Computed values

formula, symmetry, theory, remark, formation energy [eV/atom], expt.
Sc2SnSe, R-3m, r2SCAN meta-GGA, doubtful: it relaxed to a cell whose proportions differ from the given one's by over 8%, -1.2, -
Hf2VSSe5, P3m1, rVV10, -, -1.1, -
ordered Sn0.5Si0.5O2, Pnc2, rMS-RPBEl, -, -1.8, -
ordered In0.5Ga0.5Sb0.25As0.75, Cm, HSE06 hybrid DFT, -, -0.3, -
Hf3TeSe5, P31m, HSE06+D3(BJ), -, -1.4, -
TiNbMo3, R3m, OFR2, -, -0.1, -
Ti5Pd, Cmmm, MACE-MPA-0 (machine-learned potential), -, -0.2, -
CaHfNbIr2, I-4m2, HSE06 hybrid DFT, doubtful: it includes the strain energy of another functional's geometry, -0.7, -
KSrP, R-3m, DFT-LDA, doubtful: it includes the strain energy of another functional's geometry, -0.7, -
CdSbO2F, P21/m, DFT-LDA, doubtful: it includes the strain energy of another functional's geometry, -1.8, -
ordered Ga0.6In0.4As0.8Sb0.2, Cm, DFT-LDA, doubtful: it includes the strain energy of another functional's geometry, -0.2, -
Cu5Ag, F-43m, HSE06 hybrid DFT, -, 0.1, -
SrZnSi, I41md, DFT (PBEsol), -, -0.4, -
GaAl2P2As, I-4m2, rSCAN, -, -0.6, -
LaPtNiZn, R3m, DFT (PBEsol), -, -0.6, -
La3YO, Pm-3m, HSE06 hybrid DFT, -, -1.2, -
Rh3Zn2Sb, P-3m1, r2SCAN meta-GGA, -, -0.5, -
SrZrRh2, P4/mmm, HSE06 hybrid DFT, -, -0.7, -
RhPS, P213, LAK, doubtful: it includes the strain energy of another functional's geometry, -0.8, -
AgTl4AlSe8, P-42m, DFT (PBEsol), -, -0.3, -
Mo2B3, Imm2, DFT (PBEsol), -, -0.4, -
ordered Cd0.5Hg0.5Se0.75Te0.25, P3m1, SevenNet-l3i5 (machine-learned potential), -, -0.4, -
Bi2O3, R-3c, vdW-DF2, -, -1.4, Bi2O3 (P21/c): formation enthalpy -577 kJ/mol (298 K)
CrWCl2F4, C2/m, HSE06 hybrid DFT, doubtful: it includes the strain energy of another functional's geometry, -2.1, -